First-principles data

Q: What does DFT-PBEsol give for Rh3Co7 [P3m1] (biaxially strained by +2% in the (0001) plane)?
A: The volume is 11.8 Å³ per atom.

Q: What does PET-OMat-S (machine-learned potential) give for MnFe3Pt2Co2 [Pmmm]?
A: The shear modulus (Hill average) is 72.14 GPa, the Young's modulus (Hill average) is 179.7 GPa, the Poisson's ratio (Hill average) is 0.245, the longitudinal speed of sound in a polycrystal is 4.266 km/s, the transverse speed of sound in a polycrystal is 2.478 km/s and the elastic Debye temperature is 349.0 K.

Task: estimate the DFT-r2SCAN result for Na2La2Si3O10 [I4/mmm] (biaxially strained by -1.6% in the (001) plane).
Answer: hole mass (harmonic mean over directions) 1.249 m_e, energy relative to the unstrained cell 6.793 meV/atom and mean in-plane stress, positive in tension -6.545 GPa

Task: estimate the DFT-PBE result for alpha-Ga2O3 [R-3c] (-1.2% uniaxial strain along [0001]).
Answer: mean transverse strain 0.271 %

Q: What does DFT-PBE give for TaSiCSn [Pmm2] (biaxially strained by -1.6% in the (001) plane)?
A: The density of states within about 0.2 eV of the Fermi level is 0.480 states/eV per atom, the mean Fermi velocity is 4.273 10⁵ m/s and the mean in-plane stress, positive in tension is -3.765 GPa.

Task: estimate the PET-OMat-S (machine-learned potential) result for NbTi3Si4 [Pmmm] (biaxially strained by +2.4% in the (001) plane).
Answer: energy relative to the unstrained cell 8.605 meV/atom and mean in-plane stress, positive in tension 3.324 GPa

Task: estimate the PET-OMat-S (machine-learned potential) result for HfScAuGa [F-43m].
Answer: energy of formation -0.50 eV per atom

Task: estimate the DFT-PBEsol result for BST50 (BaSrTi2O6) [P4mm] (under uniaxial strain of -1.6% in the [110] direction).
Answer: mean transverse strain 0.519 %